First-principles data

Q: What does HSE give for the Sn–vacancy complex (Sn_Hf–V_O) in monoclinic HfO2 (oxygen site having 3 hafnium neighbours, mean distance 2.08 Å, excess of spin-up over spin-down worth 0 μB at charge +2 and 1 μB at charge +1, charge +1 relaxed to a metastable form) (remark: one charge is never the lowest (negative U))?
A: The charge-state transition level (+2/+1) referenced to the VBM is 3.42 eV and the charge-state transition level (+2/+1) under the CBM is 2.30 eV.

Q: What does r²SCAN+rVV10 give for substitutional Cr on the W site with an adjacent H adatom in freestanding single-layer 2H-WSe2 (remark: the same atoms are lower as another defect; such values missed their lab check)?
A: The charge-state transition level (+1/0) referenced to the VBM is -0.14 eV, the charge-state transition level (+1/0) under the CBM is 1.84 eV, the (+1/0) charge transition level relative to the vacuum level is -5.48 eV, the charge-state transition level (0/−1) referenced to the VBM is 1.37 eV, the charge-state transition level (0/−1) under the CBM is 0.33 eV and the (0/-1) charge transition level relative to the vacuum level is -3.98 eV.

Task: estimate the r²SCAN+rVV10 result for substitutional Ta on the Mo site with an adjacent H adatom in freestanding single-layer 2H-MoTe2 (remark: the same atoms are lower as another defect; such values missed their lab check).
Answer: charge-state transition level (0/−1) referenced to the VBM 1.41 eV, charge-state transition level (0/−1) under the CBM -0.24 eV and (0/-1) charge transition level relative to the vacuum level -3.67 eV

Q: What does HISS give for Si on the N site in beta-Si3N4 (No. 176) (3-coordinate N site, mean N–Si bond length 1.73 Å, spin-only moments 1 μB (charge +2) and 0 μB (charge +1)) (remark: this method missed its lab check)?
A: The charge-state transition level (+2/+1) referenced to the VBM is 0.59 eV and the charge-state transition level (+2/+1) under the CBM is 6.04 eV.

Q: What does r²SCAN with HSE06 band edges give for a Mg interstitial defect in diamond (C) (remark: the carriers may be the host's own; a lower state may be missing; an unsure finite-size correction; the host's gap may be too narrow)?
A: The charge-state transition level (+2/+1) referenced to the VBM is 2.26 eV and the charge-state transition level (+2/+1) under the CBM is 3.04 eV.

Q: What does r²SCAN with HSE06 band edges give for Ge-site H in zincblende Ge0.5Si0.5 (No. 216) (remark: a charge may not be stable)?
A: The charge-state transition level (+1/0) referenced to the VBM is 0.11 eV, the charge-state transition level (+1/0) under the CBM is 0.98 eV, the charge-state transition level (−1/−2) referenced to the VBM is 0.91 eV and the charge-state transition level (−1/−2) under the CBM is 0.19 eV.

Task: estimate the DD-r²SCAN result for Ta on Al's site in α-Al2O3 (R-3c) (in its lowest form at each charge) (remark: not checked against measurements).
Answer: charge-state transition level (+2/+1) referenced to the VBM 5.33 eV, shift per unit pressure of the (+2/+1) defect level measured from the valence band edge, ET − EV -1 meV/GPa and ∂(E_CBM − ε(+2/+1))/∂P 51 meV/GPa

Q: What does HSE give for Zr-site Co in monoclinic ZrO2 (μ_tot(q = 0) = 5 μB, μ_tot(q = -1) = 4 μB)?
A: The charge-state transition level (0/−1) referenced to the VBM is 0.90 eV and the charge-state transition level (0/−1) under the CBM is 4.39 eV.

Q: What does G₀W₀@r²SCAN + r²SCAN relaxation energies give for Cr on Te's site in α-TeO2 (P41212) (remark: less sure for a partly filled d or f shell; the host's gap may be too narrow; not converged with the cell's size; not checked against measurements)?
A: The charge-state transition level (+2/+1) referenced to the VBM is 1.25 eV.

Task: estimate the r²SCAN+rVV10 result for a single Mo-for-S substitution in a freestanding 2H-MoS2 monolayer strained in plane to εxx = εyy = −2% (remark: such values missed their lab check).
Answer: charge-state transition level (+1/0) referenced to the VBM 0.50 eV, charge-state transition level (+1/0) under the CBM 1.53 eV, (+1/0) charge transition level relative to the vacuum level -5.61 eV, charge-state transition level (0/−1) referenced to the VBM 1.49 eV, charge-state transition level (0/−1) under the CBM 0.54 eV and (0/-1) charge transition level relative to the vacuum level -4.62 eV

Task: estimate the HSE result for Pt on Ga's site in β-Ga2O3 (C2/m) (in its lowest form at each charge) (remark: not checked against measurements).
Answer: charge-state transition level (0/−1) referenced to the VBM 4.08 eV, shift per unit pressure of the (0/-1) defect level measured from the valence band edge, ET − EV 20 meV/GPa and ∂(E_CBM − ε(0/-1))/∂P 26 meV/GPa

Task: estimate the r²SCAN result for the C–H complex (C_Si–H_i) in Si (μ_tot(q = +1) = 0 μB, μ_tot(q = 0) = 1 μB) (remark: one charge would lose its carrier to a band; this method missed its lab check).
Answer: charge-state transition level (+1/0) referenced to the VBM -0.01 eV and charge-state transition level (+1/0) under the CBM 0.79 eV